Q: What does optB88-vdW//rev-vdW-DF2 give for the reaction N2H4* → NH2NH* + H* on Ir(111) precovered with 1.2 (EtCp) per nm² (1.61 nm² cell) (remark: the same calculation in rev-vdW-DF2 missed its lab check on clean surfaces' barriers; the clean surface's cell may differ in width)?
A: The transition-state destabilisation relative to the clean surface, both energies referenced to the gas (positive = less stable) is 0.33 eV.

Q: What does r2SCAN+rVV10//rev-vdW-DF2 give for HCOOH* → HCOO* + H* on acac-precovered Mo(321) (1.8 acac/nm²) (1.67 nm² cell, acac: acetylacetonate) (remark: the same calculation in rev-vdW-DF2 missed its lab check on clean surfaces' barriers; the layer has a lower arrangement that the search missed; the clean surface's cell may differ in width)?
A: The transition-state destabilisation relative to the clean surface, both energies referenced to the gas (positive = less stable) is -0.15 eV.